Calculated properties

* AsH3 adsorbed on a bare CoSi2(111) slab with a Si-Co-Si surface trilayer, coverage 0.91 per nm², intact: RPBE shortest bond from adsorbate As to surface Co 2.34 Å